Computed values

gaseous S(OEt)2⁺, doublet, cation of: diethoxosulfur; ωB97X-D3(BJ); ZPE 3.896 eV
SiMe3Cl adsorbed on hydroxylated monoclinic ZrO2(-111), with 2.3 terminal OH, 2.3 bridging OH and 2.3 H2O per nm², coverage 0.75 per nm², reacted: split into SiC3H9 (on O) and Cl (on Zr), 1 Si-Cl bond opened; r2SCAN+rVV10 (remark: not checked against measurements; other products may be lower); reactive chemisorption energy, gas-phase reference (negative = exothermic) -1.56 eV
amorphous 4:1:1 indium-gallium-zinc oxide, H on metal at an O vacancy holding two H (charge +2); HSE06 on r2SCAN geometries (remark: such values missed their lab check, which had only other elements; a learned potential made the glass; some sites aren't minima in HSE06; some sites include a lasting rearrangement of the glass); mean abs(C_Q) for ²H over 7 sites 0.030 MHz; minimum magnitude of the ²H quadrupolar coupling constant C_Q over 7 sites 0.018 MHz; max. absolute ²H QCC (C_Q, 7 sites) 0.051 MHz; ²H C_Q magnitude std. dev. (1σ, 7 sites) 0.011 MHz; mean absolute value of C_Q(H-2) over the 3 sites bonded to 2 In 0.035 MHz; mean absolute value of C_Q(H-2) over the 3 sites bonded to 3 In 0.030 MHz
hydroxylated α-Al2O3(0001), with 15.3 bridging OH per nm², band of the O-H stretch of hydrogen-bonded OH bonded to two Al (the lower in wavenumber of 2 such; one mode per cell) at the reacting site after the step O-SiMe3* + ZnEt2 → O-ZnEt* + SiMe3Et (earlier: SiMe3(NMe2) binds at O-H and loses NMe2 as HNMe2), 1.4 nm² cell; DFT (PBEsol) (remark: not checked against measurements; another conformer than in r2SCAN+rVV10; the product may have lower forms); out-of-plane IR intensity per cell 2.5 km/mol